Calculated properties

With ωB97M-V/C-PCM//B3LYP-D4, we obtain for Si-N bond scission by aqueous H₃PO₄ in Si(NH₂)₃-NH₂ (a model cluster for Si3N4) (no added explicit water, 1 mol L⁻¹ etchant, associative reaction path) (remark: this method missed its lab check; ωB97M-V's Si-N barriers are far below those from measured etch rates) a largest free energy barrier at 25 °C measured from the reactants or any preceding minimum of 26.2 kJ/mol and a log10 of the per-bond transition state theory rate in s⁻¹ at 25 °C in 1 M etchant of 8.2.
With r2SCAN-D4/SMD//B3LYP-D4, we obtain for the Ge(SiH₃)₂(OH)-GeH₃ + H₂O₂ reaction in water (Ge-Ge bond oxidation, SiGe cluster model) (explicit solvation by 3 extra H2O, etchant conc. 1 M, nonconcerted oxidation, alternate mechanism to the lowest found) (remark: this method missed its lab check; ωB97M-V's barriers for Ge and SiGe are far above those from measured etch rates) a largest free energy barrier at 25 °C measured from the reactants or any preceding minimum of 115.8 kJ/mol.
Calculations on the aqueous cleavage of the Si-O bond of Si-OH at a corner of the cage Si4O6, whose other corners bear H (a cluster model of SiO2) by water (associative pathway in pure water, 3 extra explicit H2O) with LC-ωPBE-D3(BJ)/SMD//B3LYP-D4 (remark: this method missed its lab check) yield a largest free energy barrier at 25 °C measured from the reactants or any preceding minimum of 46.0 kJ/mol and a lg(k/s⁻¹) per bond from Eyring theory in pure H2O at 25 °C of 4.7.
With ωB97M-V/C-PCM//B3LYP-D4, we obtain for water attack on cluster-modeled AlN (AlCl₂(H₂O)-NHAl(OH)₂(H₂O)) with Al-N bond rupture in aqueous solution (microsolvated by 3 additional waters, hydrolysis in pure water) (remark: this method missed its lab check; the metal has fewer neighbors than in many solids, so may react far more easily than its film; the metal may hold too few waters; ωB97M-V's barriers on metals are below measured ones; forms with a further bridge, which can be much lower, were left out) a largest free energy barrier at 25 °C measured from the reactants or any preceding minimum of 67.2 kJ/mol and a lg(k/s⁻¹) per bond from Eyring theory in pure H2O at 25 °C of 1.0.